[GFN1-xTB (tight binding)] 21R-SiC in R3m: ΔE relative to P63mc (form 1) = 1.52 meV/atom
[WC] sphalerite (ZnS) (remark: doubtful: the k-mesh, or the interpolation on it, may be too coarse): ΔE relative to P63mc (form 1) = -1.20 meV/atom